Computed values

Crystal; Symmetry; Case; Theory; Remark; Result
SrBiBS4; C2/m; holes; r2SCAN with spin–orbit coupling; -; "Seebeck coefficient at room temperature and a carrier concentration of 1e+18 cm⁻³ 496 μV/K; Seebeck coefficient at room temperature and a carrier concentration of 1e+19 cm⁻³ 300 μV/K; Seebeck coefficient at room temperature and a carrier concentration of 1e+20 cm⁻³ 129 μV/K; Seebeck coefficient at room temperature and a carrier concentration of 1e+21 cm⁻³ 35 μV/K"
orthorhombic NaKTe; Pnma; mobile electrons; HSE06 with spin–orbit coupling; -; "Seebeck coefficient at room temperature and a carrier concentration of 1e+18 cm⁻³ -305 μV/K; Seebeck coefficient at room temperature and a carrier concentration of 1e+19 cm⁻³ -129 μV/K; Seebeck coefficient at room temperature and a carrier concentration of 1e+20 cm⁻³ -34 μV/K"
rhombohedral B4C; R-3m; electrons; r2SCAN with spin–orbit coupling; -; "Seebeck coefficient at room temperature and a carrier concentration of 1e+18 cm⁻³ -666 μV/K; Seebeck coefficient at room temperature and a carrier concentration of 1e+19 cm⁻³ -468 μV/K; Seebeck coefficient at room temperature and a carrier concentration of 1e+20 cm⁻³ -274 μV/K; Seebeck coefficient at room temperature and a carrier concentration of 1e+21 cm⁻³ -108 μV/K"
triclinic ordered Ge0.4375Si0.5625; P1; holes in the valence band; r2SCAN with spin–orbit coupling; The undoped crystal's own electrons and holes change the coefficient by 10 μV/K or more up to 10¹⁹ per cm³ at 900 K, and the second set's often at heavier doping and lower temperature too. Those values hang on the gap, and on giving electrons and holes the same relaxation time. r2SCAN usually makes a gap too narrow. HSE06 gives these bands a gap of 1.00 eV; "Seebeck coefficient at room temperature and a carrier concentration of 1e+18 cm⁻³ 442 μV/K; Seebeck coefficient at room temperature and a carrier concentration of 1e+19 cm⁻³ 256 μV/K; Seebeck coefficient at room temperature and a carrier concentration of 1e+20 cm⁻³ 112 μV/K; Seebeck coefficient at room temperature and a carrier concentration of 1e+21 cm⁻³ 30 μV/K"
trigonal Al3Sr3Ge2SbO14; P321; holes in the valence band; r2SCAN with spin–orbit coupling; The holes are so heavy that they may hop rather than move in bands, which the calculation assumes; "Seebeck coefficient at room temperature and a carrier concentration of 1e+18 cm⁻³ 745 μV/K; Seebeck coefficient at room temperature and a carrier concentration of 1e+19 cm⁻³ 547 μV/K; Seebeck coefficient at room temperature and a carrier concentration of 1e+20 cm⁻³ 350 μV/K; Seebeck coefficient at room temperature and a carrier concentration of 1e+21 cm⁻³ 163 μV/K"
tetragonal CaNa2P4O12; P4/nbm; mobile electrons; HSE06 with spin–orbit coupling; -; "Seebeck coefficient at room temperature and a carrier concentration of 1e+18 cm⁻³ -406 μV/K; Seebeck coefficient at room temperature and a carrier concentration of 1e+19 cm⁻³ -215 μV/K; Seebeck coefficient at room temperature and a carrier concentration of 1e+20 cm⁻³ -69 μV/K"
monoclinic Mo2ZnO7; P2_1; mobile electrons; HSE06 with spin–orbit coupling; The electrons are so heavy that they may hop rather than move in bands, which the calculation assumes; "Seebeck coefficient at room temperature and a carrier concentration of 1e+18 cm⁻³ -748 μV/K; Seebeck coefficient at room temperature and a carrier concentration of 1e+19 cm⁻³ -550 μV/K; Seebeck coefficient at room temperature and a carrier concentration of 1e+20 cm⁻³ -352 μV/K; Seebeck coefficient at room temperature and a carrier concentration of 1e+21 cm⁻³ -161 μV/K"
triclinic MgNa3HP2O8; P-1; holes in the valence band; HSE06 with spin–orbit coupling; -; "Seebeck coefficient at room temperature and a carrier concentration of 1e+18 cm⁻³ 699 μV/K; Seebeck coefficient at room temperature and a carrier concentration of 1e+19 cm⁻³ 501 μV/K; Seebeck coefficient at room temperature and a carrier concentration of 1e+20 cm⁻³ 305 μV/K; Seebeck coefficient at room temperature and a carrier concentration of 1e+21 cm⁻³ 125 μV/K"
triclinic C14H26N2O12Zn; P-1; mobile electrons; r2SCAN with spin–orbit coupling; The electrons are so heavy that they may hop rather than move in bands, which the calculation assumes; "Seebeck coefficient at room temperature and a carrier concentration of 1e+18 cm⁻³ -708 μV/K; Seebeck coefficient at room temperature and a carrier concentration of 1e+19 cm⁻³ -510 μV/K; Seebeck coefficient at room temperature and a carrier concentration of 1e+20 cm⁻³ -310 μV/K; Seebeck coefficient at room temperature and a carrier concentration of 1e+21 cm⁻³ -99 μV/K"
monoclinic NbBaF7; P2_1/m; holes in the valence band; HSE06 with spin–orbit coupling; The holes are so heavy that they may hop rather than move in bands, which the calculation assumes; "Seebeck coefficient at room temperature and a carrier concentration of 1e+18 cm⁻³ 752 μV/K; Seebeck coefficient at room temperature and a carrier concentration of 1e+19 cm⁻³ 554 μV/K; Seebeck coefficient at room temperature and a carrier concentration of 1e+20 cm⁻³ 358 μV/K; Seebeck coefficient at room temperature and a carrier concentration of 1e+21 cm⁻³ 178 μV/K"
orthorhombic HgAgSBr; Pmma; holes in the valence band; HSE06 with spin–orbit coupling; -; "Seebeck coefficient at room temperature and a carrier concentration of 1e+18 cm⁻³ 693 μV/K; Seebeck coefficient at room temperature and a carrier concentration of 1e+19 cm⁻³ 495 μV/K; Seebeck coefficient at room temperature and a carrier concentration of 1e+20 cm⁻³ 302 μV/K; Seebeck coefficient at room temperature and a carrier concentration of 1e+21 cm⁻³ 124 μV/K"
rhombohedral InHgPSe; R3m; holes in the valence band; r2SCAN with spin–orbit coupling; The undoped crystal's own electrons and holes change the coefficient by 10 μV/K or more up to 10¹⁸ per cm³ at 300 K, up to 10¹⁹ at 600 K and up to 10¹⁹ at 900 K, and the second set's often at heavier doping and lower temperature too. Those values, of which some even have their sign reversed, hang on the gap, and on giving electrons and holes the same relaxation time. r2SCAN usually makes a gap too narrow. HSE06 gives these bands a gap of 0.55 eV; "Seebeck coefficient at room temperature and a carrier concentration of 1e+18 cm⁻³ 403 μV/K; Seebeck coefficient at room temperature and a carrier concentration of 1e+19 cm⁻³ 240 μV/K; Seebeck coefficient at room temperature and a carrier concentration of 1e+20 cm⁻³ 122 μV/K; Seebeck coefficient at room temperature and a carrier concentration of 1e+21 cm⁻³ 44 μV/K"